First-principles data

BiInSb₂Se₆ in Imm2 by HISS -> cell volume per atom 26.4 Å³ per atom
Sr₂CuO₄ in I4/mmm, 16 GPa by optB86b-vdW -> cell volume per atom 11.8 Å³ per atom
1T-hafnium diselenide in P3̄m1 by r2SCAN+rVV10 -> cell volume per atom 25.2 Å³ per atom
gamma-InSe in R3m, -1% biaxial strain in the (0001) plane by HSE06+D3(BJ) -> cell volume per atom 27.7 Å³ per atom
Sr₂ZnSeO₆ in Fm3̄m by r2SCAN -> cell volume per atom 11.6 Å³ per atom
AuCuSb₂ in Amm2 by r2SCAN+SOC -> cell volume per atom 23.1 Å³ per atom
ZrTiSi2 in Pmc21 by TM -> cell volume per atom 16.1 Å³ per atom
Cs₃K₃BrCl₂I₃ in Cm by PET-OMAD-S (machine-learned potential) -> cell volume per atom 42.5 Å³ per atom
HfTi₂Cu₃ in P3̄m1 by PET-OMat-S (machine-learned potential) -> cell volume per atom 15.4 Å³ per atom
ordered Ti₀.₇₅Zr₀.₂₅ in P6̄m2 by PBEsol -> cell volume per atom 18.2 Å³ per atom
SnPb₃STe₃ in Pmm2 by SOGGA11 -> cell volume per atom 31.3 Å³ per atom
PdNiAuIn in Pmmm, -3% biaxial strain in the (001) plane by AM05 -> cell volume per atom 14.9 Å³ per atom
WAs2 in C2/m, +0.5% biaxial strain in the (001) plane by CHGNet 0.3.0 (machine-learned potential) -> cell volume per atom 17.5 Å³ per atom
C₂HgN₂Se₂ in P2₁/c by LDA -> cell volume per atom 19.6 Å³ per atom
YNi₄Ga in Cmmm by PBEsol -> cell volume per atom 13.6 Å³ per atom
K2AuCuTe2 in P-6m2 by PBEsol -> cell volume per atom 29.6 Å³ per atom
Pt5Al in P4/mmm by HSE06 -> cell volume per atom 14.8 Å³ per atom
MgAgCl₃ in R3̄, (0001) biaxial strain, ε = +3% by PET-OMAD-S+D3(BJ) (machine-learned potential) -> cell volume per atom 20.9 Å³ per atom
PdCu₄Sn in F4̄3m by PBEsol -> cell volume per atom 13.4 Å³ per atom
ordered Cd₀.₇₅Zn₀.₂₅S₀.₁₂₅Se₀.₈₇₅ in P3m1 by MACE-MPA-0 (machine-learned potential) -> cell volume per atom 28.0 Å³ per atom
NaCd₂InSe₄ in I4̄2m by r2SCAN -> cell volume per atom 29.6 Å³ per atom
Sc₄RuCo in I422 by r2SCAN -> cell volume per atom 19.2 Å³ per atom
Na2LiN9 in C2/m by r2SCAN -> cell volume per atom 12.9 Å³ per atom
Rb₂PdS₂ in Immm by PBEsol -> cell volume per atom 25.6 Å³ per atom